Task: estimate the r2SCAN on r2SCAN+rVV10 geometries result for the reaction Sc-O + HF → Sc-F + H-O of one molecule with one Sc-O bond in amorphous phase of Sc₂O₃ (lowest identified by screening such bonds) (remark: the same calculation in r2SCAN+rVV10 missed its lab check on reaction energies; a learned potential made the glass; the search is unsure in glasses with a metal; the attacked bond doesn't fully break).
Answer: energy of reaction from the separated gas molecule and glass, negative when energetically favored -1.76 eV

Q: What does r2SCAN on HSE06 geometries give for Y on La's site in hexagonal La2O3 (P-3m1) (charge -1, spin 1/2, about Cs symmetry, nucleus: O with 1 Y at 2.28 Å and 3 La at 2.30 to 2.35 Å, 4.57 Å from the atom with the most spin) (remark: the defect's images may have set the spin's place; in a test radical the isotropic part was over 25% off the all-electron value)?
A: The isotropic hyperfine parameter a for ¹⁷O is -3.91 MHz and the uniaxial hyperfine constant b of the oxygen-17 nucleus (A∥ = a + 2b) is -3.52 MHz.

Q: What does optB88-vdW//rev-vdW-DF2 give for the reaction IrCp(CO)2* → Ir(CO)2* + (Cp)* on Ir(211) precovered with 1.6 (Cp) per nm² (1.82 nm² cell) (remark: the same calculation in rev-vdW-DF2 missed its lab check on clean surfaces' barriers; no saddle, and the path may rise further)?
A: The ΔE_max of the proposed path vs. adsorbed reactant is 0.20 eV and the apparent barrier along the proposed path, referenced to the gas-phase reactant is -4.40 eV.

Q: What does DFT-r2SCAN give for zinc blende AlN co-doped with 8.33% Sr and 8.33% Si on the cation sites (fully relaxed Al₄₀Sr₄Si₄N₄₈ supercell, one special quasi-random structure) (remark: not checked against measurements)?
A: The lattice constant a is 4.446 Å.

Task: estimate the r2SCAN+rVV10 on rescaled rev-vdW-DF2 geometries result for a single rhodium solute atom on a substitutional site 5.4 Å below the (100) surface of copper (remark: the same calculation in rev-vdW-DF2 missed its lab check on pure metals).
Answer: E_f(Rh_Cu) with respect to solid Rh and Cu -0.02 eV

Q: What does ωB97M-V//ωB97X-D3(BJ) give for the protonolysis reaction Ta(OH)₃Cl₂(g) + H₂O(g) → Ta(OH)₄Cl(g) + HCl(g)?
A: The Eckart tunnelling factor κ at 100 °C for the highest TS is 1, the Eckart tunnelling factor κ at 200 °C for the highest TS is 1, the Eckart tunnelling factor κ at 300 °C for the highest TS is 1 and the Eckart tunnelling factor κ at 400 °C for the highest TS is 1.

Task: estimate the HISS result for a defect pair of a substitutional lutetium impurity at the hafnium site and a substitutional lutetium impurity at the hafnium site (LuHf–LuHf) in monoclinic hafnia (P2₁/c, #14) (spin magnetic moments of 1 and 0 μB in charge states -1 and -2, respectively, metastable in charge state -1) (remark: one charge is never the lowest (negative U); the pair isn't bound at some charges; from an extrapolated curve; such values missed their lab check).
Answer: relaxation energy in charge state -1, from the equilibrium geometry of charge state -2 1.31 eV and HR factor, q = -1, starting at the q = -2 geometry 44

Task: estimate the LAK on r2SCAN geometries result for orthorhombic MgZnO₂ (Pmc2₁) doped with Hf at 3.12% of the Mg sites, i.e. 6.6×10²⁰ Hf per cm³ (ordered alloy phase, periodic dopants in the neutral charge state, undoped r2SCAN lattice vectors, spin-orbit effects omitted) (remark: not checked against measurements).
Answer: average energy of the resonant Hf d level in the conduction band (VBM = 0) 5.75 eV, E_bottom(Hf d level in CB) − EV 5.45 eV, top of the Hf-derived d level resonant in the conduction band, referenced to Ev 6.60 eV, electron filling of the hafnium d level resonant with the conduction band 0.0 % and proportion of the hafnium d level in the conduction band residing on hafnium 54 %

Q: What does harmonic transition-state theory on RPBE//rev-vdW-DF2 give for the reaction HCHO* → CH2* + O* on Ru(0001) precovered with 2.0 CH2CHCHCH2 per nm² (1.02 nm² cell)?
A: The base-10 logarithm of the forward reaction rate constant in s⁻¹ at 200 °C is 3.3, the base-10 logarithm of the forward reaction rate constant in s⁻¹ at 300 °C is 5.1, the base-10 logarithm of the forward reaction rate constant in s⁻¹ at 400 °C is 6.3 and the base-10 logarithm of the per-site reverse rate constant in s⁻¹ at 300 °C and unit coverages is -2.5.

Q: What does LAK on r2SCAN geometries give for a Ga atom (neighbours O at 1.80, 1.81 and 1.94 Å; nearest metal Zn at 2.89 Å; 1.78 Å from the defect) with the most spin in its sphere at an O vacancy holding one H (charge 0; as H on metal; the missing O was bonded to 2 Ga and 1 Zn; nearest metals Ga at 1.7 Å, Ga at 1.8 Å, Zn at 2.0 Å, Zn at 3.8 Å and In at 3.8 Å) in InGaZnO₄ (amorphous) (remark: not checked against measurements; a learned potential made the glass; it may ionize in a larger cell; the isotropic part lacks core polarization; this form is never the stable one in HSE06)?
A: The isotropic hyperfine parameter for ⁶⁹Ga is 2240 MHz, the principal ⁶⁹Ga hyperfine coupling constant of smallest magnitude is 2162 MHz, the principal ⁶⁹Ga hyperfine coupling constant of intermediate magnitude is 2165 MHz and the ⁶⁹Ga hyperfine coupling Azz (largest-magnitude principal value) is 2395 MHz.

Task: estimate the DFT-r2SCAN result for a Ga atom (bonded to 4 O; 2.98 Å from the defect) at an O vacancy (charge 0; the missing O was bonded to 2 Ga and 1 Zn; nearest metals Zn at 1.4 Å, Ga at 1.7 Å, Ga at 3.0 Å, Ga at 3.1 Å and Ga at 3.4 Å) in amorphous Ga-Zn oxide (Ga:Zn = 1:1) (remark: not checked against measurements; a learned potential made the glass; with the core hole its sign may differ).
Answer: initial-state Ga 1s core-level binding energy shift relative to the Ga average in the defect-free film 0.09 eV and Ga 1s binding energy shift without final-state effects, relative to the same atom in the absence of the defect 0.29 eV

Q: What does HSE06-D3(BJ)//r2SCAN+rVV10 give for the etch step (*Ge)3GeH + Br2(g) → (*Ge)2GeHBr + *GeBr (Br2 breaking the Ge-Ge back bond) on Ge(111) with a single hydrogen atom chemisorbed on each first-layer germanium atom (simulation cell of 1.25 nm²) (remark: its k-points omit Γ, so the gap may be too wide)?
A: The calculated electronic gap of the starting thin slab model, counting surface states is 1.82 eV, the position of the slab's highest filled level prior to reaction, with the vacuum level set to zero is -4.86 eV and the slab conduction band minimum (CBM) including surface states, relative to vacuum, before reaction is -3.04 eV.

Q: What does optB88-vdW on rev-vdW-DF2 geometries give for an ordered monolayer of the carboxylic acid C11H5F17O2 (R-COOH → RCOO* + ½ H2, R = 1H,1H,2H,2H-perfluorodecyl) on Ti(0001) (clean surface) (molecular coverage 2.25 nm⁻², 1 per periodic cell) (remark: not checked against measurements; r2SCAN+rVV10's magnetism here may be an artefact; noisy by about 0.05 eV)?
A: The bare-surface work function Φ0 is 4.58 eV.

Task: estimate the ωB97M-V with measured sublimation enthalpies result for the reaction Co(EtCp)2(g) + 28 H2O(g) → Co(s) + 14 CO2(g) + 37 H2(g) (remark: this method missed its lab check).
Answer: enthalpy of reaction at 298 K 11.70 eV

Q: What does RPBE on r2SCAN geometries give for diffusion of interstitial cadmium in molybdenum monocarbide (P6̄m2, #187) (remark: not checked against measurements)?
A: The migration energy in the (001) plane is 1.70 eV, the Em (3D), upper bound is 3.45 eV, the formation energy of the highest transition state for Cd migration, referenced to bulk Cd is 13.72 eV, the true interstitial energy above the ground-state configuration on a host lattice site is 1.58 eV and the interstitial migration energy Em along a path that never takes a substitutional site is 3.09 eV.

Q: What does PBE0-D3(BJ) on r2SCAN+rVV10 geometries give for the reaction Si-O + HCl → Si-Cl + H-O of one molecule with one Si-O bond in densified a-SiO₂ (single site chosen for a low-energy product: bond length 1.65 Å, Si under attack with 4 O neighbors, departing O with 2 Si neighbors and a bond angle of 123°) (remark: the glass is a bond-switching model)?
A: The calculated Γ-point band gap of the cell before the molecule is introduced is 8.34 eV, the calculated Eg(Γ) of the cell in the reactant complex is 7.62 eV, the calculated zone-center band gap of the transition-state supercell is 7.90 eV and the calculated supercell band gap at Γ in the product state is 8.00 eV.

Task: estimate the r2SCAN with half a core hole result for an O atom (neighbours Zn at 1.93 Å (which has 4 O), Zn at 1.97 Å (4 O), In at 2.11 Å (6 O), Zn at 2.11 Å (4 O)) in a-InZnO (In:Zn = 1:1) (defect-free, melt-quenched sample 5, broadened by 1 eV, energy scale aligned to the experimental peak of ZnO) (remark: not checked against measurements; a learned potential made the glass).
Answer: O K-edge XANES peak height (absolute cross section, peak 1 of 2) 1.10 Mb and oxygen K-edge photoabsorption cross section at peak 2 of 2 1.03 Mb

Task: estimate the PBE0-D3(BJ)/SMD//B3LYP-D4 result for NH₃-assisted hydrolysis of the Si–N bond in the silicon nitride cluster model Si(NH₂)₂F-N(SiH₃)₂ in aqueous solution (extra explicit waters: 3, etchant: 1 M, mechanism: associative) (remark: this method missed its lab check).
Answer: G(reactant complex) − G(separated reactants) at 25 °C 23.2 kJ/mol, ΔG of TS1 for Si-O bond formation at 25 °C with respect to the separate reactants 45.6 kJ/mol, Gibbs energy change from the separated reactants to the first intermediate (adduct) at 25 °C 34.3 kJ/mol, Gibbs free energy change from the separated reactants to the second intermediate, an adduct, at 25 °C 22.1 kJ/mol, Gibbs energy ΔG at 25 °C of the third intermediate (an adduct) referenced to infinitely separated reactants -10.8 kJ/mol and free energy ΔG of the fourth reaction intermediate referenced to infinitely separated reactants (adduct, 25 °C) 30.0 kJ/mol

Measurements on CdTe (F-43m) find a defect level above the valence band of 0.71 eV (single crystal, for Bi, donor, Bi on Cd site) and a defect level above the valence band of 0.71 eV (single crystal, for Bi, donor, Cd site).
Q: What does DFT-HSE06 give for a substitutional bismuth impurity at the cadmium site (BiCd) in zinc blende cadmium telluride (F4̄3m, #216) (remark: spin-orbit coupling matters here, and is left out)?
A: The (0/+1) level relative to the valence band maximum is 1.51 eV and the (0/+1) level's depth below the conduction band minimum is 0.06 eV.

Task: estimate the DD-r2SCAN result for Ca on Zr's site next to N on O's site in monoclinic ZrO2 (P21/c) (in its lowest form at each charge) (remark: not checked against measurements).
Answer: (+2/+3) level relative to the valence band maximum 1.33 eV, linear pressure coefficient of ε(+3/+2) − E_VBM -17 meV/GPa and pressure coefficient of EC − ε(+3/+2) 19 meV/GPa

Task: estimate the DFT-r2SCAN result for vacancy-mediated migration of gallium in ruthenium monosilicide (Pm3̄m, #221) (on the Si sublattice, in a pair with one Si vacancy).
Answer: net atomic charge of Ga from Bader analysis, lowest-energy state 0.66 e, m_Ga, lowest-energy state 0 μ_B, relaxation volume in the lowest-energy state -4.5 Å³, shortest Ga-Ru distance in the lowest-energy state 2.55 Å and shortest Ga-Si distance in the lowest-energy state 2.89 Å

Q: What does ωB97M-V/SMD//B3LYP-D4 give for the second transition state in the aqueous cleavage of the Si-O bond of Si(NH2)3-OSiH3 (a cluster model of silicon oxynitride) by HF with HCl (3 further explicit waters, etchant at 1 mol/L, its parts already together, associative path; at this point: Si-O forms)?
A: The Si-O WBO (bond to leaving group) is 0.68, the net atomic charge of the silicon centre from intrinsic atomic orbitals is 1.83 e, the IAO charge on the leaving O is -1.01 e and the Wiberg bond order of the Si–O bond being formed is 0.11.

Task: estimate the BEEF-vdW on rescaled rev-vdW-DF2 geometries result for subsurface interstitial C under the Si/Ti-terminated Ti5Si3(0001) surface (2.1 C atoms/nm², most stable site 2.15 to 4.3 Å deep) (remark: the same calculation in rev-vdW-DF2 missed its lab check on pure metals).
Answer: absorption energy (C referenced to gas-phase CH₄ − 2 H₂, negative = exothermic) -0.91 eV and energy relative to the C adatom -1.97 eV

Task: estimate the one-shot HSE06 on r2SCAN+rVV10 orbitals and geometries result for an unsupported (101) nanosheet comprising 6 cationic layers of t-Hf₀.₅Zr₀.₅O₂ (P42/nmc) (indexed on a 3.6 × 3.6 × 5.2 Å cell, Hf and Zr in alternate planes, 1×2 cell, bare, doped with 1 Si for Hf per 90 Å² cell, dopants in the outermost cation layer at the face with the lower vacuum level before doping) (remark: the same calculation in r2SCAN+rVV10 missed its lab check).
Answer: segregation energy, E(Si at this site) − E(Si at slab center) -0.285 eV per Si